[r2SCAN+U] CeSiBO5 (P31): calculated band-gap energy = 2.0 eV
[r2SCAN+U] BaMn(PO4)2 (P-3), at 600 K: ω at 50% κph accumulation = 83 cm⁻¹, ω at 90% κph accumulation = 427 cm⁻¹
[r2SCAN+rVV10] AgIn3P2Te2 (P-4m2): shortest In–P distance = 2.57 angstrom, shortest Ag–Te distance = 2.75 angstrom
[r2SCAN+rVV10] MgTe (P63/m), 300 K: force from third-order IFCs as % of that from second-order IFCs at classical thermal displacements = 24, percentage share of four-phonon interactions in the scattering of heat-conducting phonons = 24, percentage contribution of tunneling to thermal conductivity = 4
[r2SCAN+U] delafossite CuFeO2, 600 K: lattice thermal conductivity (kL) = 9.3 W/m·K, κL (isotopically pure) = 9.4 W/m·K, lattice contribution to the thermal conductivity with 100 nm grains = 6.2 W/m·K, lattice thermal diffusivity = 2.7 mm²/s, volumetric specific heat at constant volume = 3.40 MJ/(m³ K), anharmonic linewidth/frequency (heat-capacity-weighted, %) = 5.1
[r²SCAN] Ge2Ta2O8(SO4) (Cc): largest energy harvesting figure of merit e31,f²/ε = 1.4 GPa
[r2SCAN+rVV10] AgAlTeSe (Cc): u_rms(Te) along a at 298 K = 0.124 angstrom, Te rms displacement from equilibrium along b, ⟨u_b²⟩^(1/2), at 298 K = 0.121 angstrom, rms thermal displacement of Te atoms parallel to c at 298 K = 0.141 angstrom, u_rms(Se) along a at 298 K = 0.126 angstrom, Se rms displacement from equilibrium along b, ⟨u_b²⟩^(1/2), at 298 K = 0.122 angstrom, rms thermal displacement of Se atoms parallel to c at 298 K = 0.115 angstrom
[r2SCAN with spin–orbit coupling] CdZnO2 (P-4m2) (remark: The undoped crystal's own electrons and holes change the coefficient by 10 μV/K or more up to 10¹⁹ per cm³ at 600 K and up to 10²⁰ at 900 K, and the second set's often at heavier doping and lower temperature too. Those values, of which some even have their sign reversed, hang on the gap, and on giving electrons and holes the same relaxation time. r2SCAN usually makes a gap too narrow. HSE06 gives these bands a gap of 1.44 eV): intrinsic carrier conc. (T = 300 K) = 7.5e+15 cm^-3, intrinsic carrier conc. (T = 600 K) = 8.5e+17 cm^-3, intrinsic carrier conc. (T = 900 K) = 5.5e+18 cm^-3